First-principles data

Li₄Mn₃FeAs₄O₁₆ [Pm, monoclinic] / WC (remark: not the ground state; doubtful: it includes the strain energy of another functional's geometry) / E_form -1.5 eV per atom
Cd6Zn3HgSe2Te8 [C2] / PBE (remark: doubtful: it relaxed to a cell whose proportions differ from the given one's by over 8%) / E_form -0.5 eV per atom
tantalum niobium carbide (Ta₃NbC₃) [R3m, rhombohedral] / PBE (remark: doubtful: it includes the strain energy of another functional's geometry) / E_form -0.6 eV per atom
orpiment (diarsenic trisulfide), 2D form, 1 layer thick / PET-OMat-S (machine-learned potential) (remark: doubtful: it includes the strain energy of another functional's geometry) / E_form -0.1 eV per atom
AgInAsCl [P3m1] / LAK (remark: doubtful: it includes the strain energy of another functional's geometry) / E_form -0.6 eV per atom
FeNiTi2O6 [R3] / PBEsol / E_form -2.2 eV per atom
ordered CdS₀.₆Se₀.₄ [Cm, monoclinic] / revPBE+D3(BJ) (remark: doubtful: it includes the strain energy of another functional's geometry) / E_form -0.6 eV per atom
hexagonal GeSb2Te4 [R-3m] / PBE / E_form 0.0 eV per atom [observed: formation enthalpy = -79.14 kJ/mol (layered tetradymite-like, 298 K, silver-saturated, extrapolated from 455-505 K, EMF of galvanic cells)]
ZrCo₆Si₄Ge₂ [P3m1, trigonal] / WC / E_form -0.6 eV per atom
tantalum tungsten carbide (Ta₃W₂C₅) [Immm, orthorhombic] / PET-MAD-S 1.6 (machine-learned potential) / E_form -0.3 eV per atom
nickel diarsenide [Fm3̄m, cubic] / PET-OMat-S (machine-learned potential) / E_form -0.1 eV per atom
Zn₆P₃Br₂Cl [P31m, trigonal] / PBEsol+D3(BJ) / E_form -0.3 eV per atom
6R-tantalum(IV) selenide / PBE (remark: doubtful: it includes the strain energy of another functional's geometry) / E_form -0.8 eV per atom
Au₂Tl₃Ga intermetallic [Fmm2, orthorhombic] / PBE / E_form 0.0 eV per atom
HfNb2VO8 [Pmmm] / PBEsol / E_form -2.8 eV per atom
InGaSb2 [Pmn21] / PBE / E_form -0.1 eV per atom